DFT results

[r2SCAN+rVV10 with HSE06 band edges] ML BiOBr supported on TiTe2 (remark: this method failed a lab check: a barrier's change between two contacts, against spectra): p-type Schottky barrier = 2.967 eV